DFT results

## monoclinic HfO2 (P21/c), N on O's site next to interstitial Li
HSE results
(3+/2+) level relative to the valence band maximum: 1.42 eV
(3+/2+) level's depth below the conduction band minimum: 4.27 eV
(2+/0) level relative to the valence band maximum: 1.43 eV
(2+/0) level's depth below the conduction band minimum: 4.25 eV

## rutile SnO2 (P42/mnm), C at the O position
PBE0 results
remark: C_O(+6) may not be converged; C_O(+4) may not be converged; the host may rearrange around C_O(+4); the host may rearrange around C_O(+6)
(6+/4+) level relative to the valence band maximum: 1.52 eV

## Zr2S (Pnnm), (100) slab, terminated by a half-occupied layer of S, with Zr, S, Zr, Zr, Zr, ZrS, Zr, Zr, ZrS, Zr, Zr, Zr, S, Zr and 2 S beneath
r²SCAN results
specific surface energy: 1.28 J m⁻²

## Sn2WO5 (P21/c), (100) slab, O-terminated, with Sn beneath
r2SCAN+rVV10 results
shift of the outer O atoms toward the vacuum, relative to the slab midplane: -0.06 Å